Calculated properties

Q: What does DFT (r2SCAN) give for orthorhombic Fe2Pd5Pt [Pbam]?
A: The mean Bader charge (Fe) is 0.88 e, the mean Bader charge (Pd) is -0.24 e and the mean Bader charge (Pt) is -0.57 e.

Task: estimate the DFT (r2SCAN) result for Sr2ZnGa4Al3 [P-4m2].
Answer: mean Bader charge (Sr) 1.34 e, mean Bader charge (Zn) -0.15 e, mean Bader charge (Ga) -1.35 e and mean Bader charge (Al) 0.96 e